First-principles data

According to r2SCAN+rVV10, Si4BiAs5 (P-3m1) has a shear modulus of 23 GPa and a Young's modulus of elasticity of 56 GPa.
According to r2SCAN+U, orthorhombic FeYO3 has a shear modulus of 91 GPa and a Young's modulus of elasticity of 236 GPa.
At the PBE level, Al4CoLa (Pmma, no. 51) shows a shear modulus of 62 GPa and a Young's modulus of elasticity of 149 GPa.
According to r2SCAN, CuGd2O4 (I4/mmm, no. 139) has a shear modulus of 69 GPa and a Young's modulus of elasticity of 181 GPa.
At the r2SCAN level, Rh3VGe4 (Pm, no. 6) shows a shear modulus of 58 GPa and a Young's modulus of elasticity of 153 GPa.
According to r2SCAN+rVV10, SnP3 (R-3m, no. 166) has a shear modulus of 31 GPa and a Young's modulus of elasticity of 77 GPa.
According to r2SCAN+rVV10, Re2O7 (C2/m, no. 12) has a shear modulus of 29 GPa and a Young's modulus of elasticity of 68.1 GPa.
According to r2SCAN, SrGaSn (P63/mmc) has a shear modulus of 30 GPa and a Young's modulus of elasticity of 73 GPa.
According to PBE, TiMnSb2 (P-3m1) has a shear modulus of 40 GPa and a Young's modulus of elasticity of 101 GPa.